Computed values

Task: estimate the one-shot HSE06 on r2SCAN+rVV10 orbitals and geometries result for a free-standing (011) film of 5 cation layers cut from polar orthorhombic (Pmn21) HfO2 (indexed on a 3.4 × 5.1 × 3.8 Å cell, at -3% biaxial strain, bare, faces named by its polarization as cut) (remark: not checked against measurements).
Answer: parent-crystal energy at the film's strain, referenced to the bulk monoclinic P21/c phase at zero strain 223.0 meV per cation